First-principles data

We ran PBEsol on ZnLa2O4 (space group I4/mmm) and found that its formation enthalpy is -2.85 eV atom⁻¹.

We ran PBE on GaFe2Mg3 (space group Fd-3m) and found that its formation enthalpy is -0.05 eV atom⁻¹.

When PtNi7Ge7Si (space group Cm) is calculated with LDA (remark: doubtful: it includes the strain energy of another functional's geometry), the formation enthalpy is -0.41 eV atom⁻¹.

We ran PBE on NiCoTi2Ge2 (space group Pmn21) and found that its formation enthalpy is -0.64 eV atom⁻¹.

We ran PBE on GeTiCSn (space group Pmm2) and found that its formation enthalpy is 0.41 eV atom⁻¹.

We ran r2SCAN on ScLuSi2O7 (space group C2/c) (33% unlike-species pairs, C2 ordering) and found that its formation enthalpy is -3.49 eV atom⁻¹.

We ran r2SCAN on Ga3P2As (space group Cc) (remark: doubtful: it includes the strain energy of another functional's geometry) and found that its formation enthalpy is -0.49 eV atom⁻¹.

We ran PET-OMAD-S (machine-learned potential) on Cd2MgSSe2 (space group Imm2) and found that its formation enthalpy is -0.82 eV atom⁻¹.